DFT results

HSE06 run on tetragonal BaMgAg₂In (I4̄m2), Cs replacing Ba (Cs_{Ba}), substituted fraction x = 1/5 finished: substitutional energy = 1.80 eV
PET-OMAD-S (machine-learned potential) run on rhombohedral TaNbW₂C₃ (R3m), N replacing C (N_{C}) (site 3 of 3), substituted fraction x = 1/12 finished: substitutional energy = -1.11 eV
BLYP run on tetragonal SrAgZnSi₂ (I4̄m2), In replacing Zn (In_{Zn}), substituted fraction x = 1/5 (remark: doubtful: it includes the strain energy of another functional's geometry) finished: substitutional energy = 0.53 eV
PBEsol run on B2 YZn (Pm3̄m), Li replacing Zn (Li_{Zn}), substituted fraction x = 1/16 finished: substitutional energy = 0.74 eV
BEEF-vdW run on Ba2MgCu3Sb4 (C222), Au substituting for Cu (4-fold site), 1 in 9 (remark: doubtful: it includes the strain energy of another functional's geometry) finished: substitutional energy = -0.43 eV
rev-vdW-DF2 run on Cd2HgSe3 (Imm2), As substituting for Hg, 1 in 5 (remark: doubtful: it includes the strain energy of another functional's geometry) finished: substitutional energy = 1.46 eV
r2SCAN run on monoclinic In₇As₃Sb₄ (C2/m), Hg replacing In (Hg_{In}) (next to 1 As and 5 Sb), substituted fraction x = 1/21 finished: substitutional energy = 0.51 eV
PBEsol run on Heusler TiCo2Al (Fm-3m), W substituting for Al, 1 in 8 finished: substitutional energy = 2.54 eV
r2SCAN run on ZrSi2O6 (C2/c), As substituting for O (site 3 of 3), 1 in 24 finished: substitutional energy = 7.06 eV
PET-OMAD-S (machine-learned potential) run on cubic magnesium orthosilicate (Fd3̄m), Pb replacing Mg (Pb_{Mg}), substituted fraction x = 1/8 finished: substitutional energy = 6.46 eV
mBEEF run on monoclinic HfZr₂TaSe₈ (C2/m), Cl replacing Se (Cl_{Se}) (site 4 of 4), substituted fraction x = 1/16 (remark: doubtful: it includes the strain energy of another functional's geometry) finished: substitutional energy = -0.64 eV
r2SCAN run on triclinic Ga₇AlN₅As₃ (P1), C replacing N (C_{N}) (site 3 of 5), substituted fraction x = 1/10 (remark: doubtful) finished: substitutional energy = 0.92 eV
PBEsol run on Si2N2O (Cmc21), Na substituting for Si, 1 in 12 finished: substitutional energy = 9.70 eV
GAM run on trigonal SrRu₂O₆ (P3̄1m), Os replacing Ru (Os_{Ru}), substituted fraction x = 1/6 (remark: doubtful: it includes the strain energy of another functional's geometry) finished: substitutional energy = -0.41 eV
HSE06 run on trigonal Sr₃Cu₂Zn₂As₄ (P3̄m1), Ni replacing Cu (Ni_{Cu}), substituted fraction x = 1/6 finished: substitutional energy = 0.41 eV
WC run on triclinic ordered In₀.₇₅Ga₀.₂₅P₀.₂₅As₀.₇₅ (P1), Sb replacing As (Sb_{As}) (next to 4 In), substituted fraction x = 1/12 (remark: doubtful: it includes the strain energy of another functional's geometry) finished: substitutional energy = 0.53 eV
r2SCAN run on tetragonal ZrRh₅Si (P4/mmm), Fe replacing Rh (Fe_{Rh}) (11-fold site), substituted fraction x = 1/20 finished: substitutional energy = 0.64 eV
rev-vdW-DF2 run on rhombohedral Mg₄RhAu₂Ag (R3̄m), Ca replacing Mg (Ca_{Mg}) (next to 3 Ag, 4 Au, 6 Mg and 1 Rh), substituted fraction x = 1/16 (remark: doubtful: it includes the strain energy of another functional's geometry) finished: substitutional energy = 0.25 eV
PBEsol run on Hf3Zr2N5 (I4/mmm), B substituting for N (next to 1 Hf and 5 Zr), 1 in 25 finished: substitutional energy = 2.54 eV
r2SCAN run on NiAs-type titanium monoselenide, Nb replacing Ti (Nb_{Ti}), substituted fraction x = 1/18 finished: substitutional energy = 0.98 eV
PBEsol run on hexagonal Sr₅Ga₅Bi (P6̄m2), In replacing Bi (In_{Bi}), substituted fraction x = 1/4 finished: substitutional energy = 1.10 eV
r2SCAN run on trigonal niobium digermanide (P3₂12), Bi replacing Ge (Bi_{Ge}), substituted fraction x = 1/18 finished: substitutional energy = 1.84 eV
r2SCAN+rVV10 run on trigonal ordered GaP₀.₃₇₅As₀.₂₅Sb₀.₃₇₅ (P3m1), Si replacing Ga (Si_{Ga}) (next to 1 P and 3 Sb), substituted fraction x = 1/24 finished: substitutional energy = 1.19 eV
PET-OMAD-S+D3(BJ) (machine-learned potential) run on tetragonal ordered Cd₀.₂₅Hg₀.₇₅Te (P4̄m2), Au replacing Hg (Au_{Hg}) (site 2 of 2), substituted fraction x = 1/12 finished: substitutional energy = 0.69 eV
PET-MAD-S 1.6+D3(BJ) (machine-learned potential) run on Pb2ZrTiO6 (R3m), Ga substituting for Ti, 1 in 4 finished: substitutional energy = 4.91 eV
LDA run on tetragonal K₂HgSiTe₄ (I4̄2m), Au replacing Hg (Au_{Hg}), substituted fraction x = 1/4 (remark: doubtful: it includes the strain energy of another functional's geometry) finished: substitutional energy = 0.99 eV
r2SCAN+rVV10 run on fergusonite lutetium tantalate (C2/c), Mn replacing Lu (Mn_{Lu}), substituted fraction x = 1/4 finished: substitutional energy = 6.29 eV
r2SCAN run on cubic V₃Co (Pm3̄n), Cr replacing vanadium (Cr_{V}), substituted fraction x = 1/24 finished: substitutional energy = 0.67 eV
PBEsol run on Na3TaS4 (I-42m), Nb substituting for Ta, 1 in 5 finished: substitutional energy = 0.24 eV
HSE06 run on KCu3Se2 (C2/m), Zn substituting for Cu (9-fold site), 1 in 18 (remark: doubtful: it includes the strain energy of another functional's geometry) finished: substitutional energy = 0.96 eV
PBEsol run on Ba2MgAl7 (P-4m2), Ag substituting for Mg, 1 in 4 finished: substitutional energy = -0.24 eV
HSE06 run on tetragonal Nb₁₄VPt (P4/mmm), Mo replacing Nb (Mo_{Nb}) (site 1 of 5), substituted fraction x = 1/28 finished: substitutional energy = -0.27 eV